DFT results

According to RPBE, the P_Ni substitutional defect at the (011) twin boundary of MnP-type NiSi (solute coverage of 1.51 nm⁻²) (remark: not checked against measurements) has an energy of segregation from the same kind of site in bulk NiSi to the most stable site (negative if bound) of -0.35 eV.